First-principles data

| crystal | space group | case | theory | remark | magnetic moment [Bohr magnetons per atom] |
|---|---|---|---|---|---|
| Ti6Bi2P | - | (10-10)-oriented film, slab thickness of about 12 Å, indexed in the ordered cell, Ti atoms nearest the surface replaced with Sc | DFT-PBEsol | doubtful | 0.07 |
| monoclinic Fe2Co2Al7 | C2/m | - | DFT-HSE06 | - | 0.56 |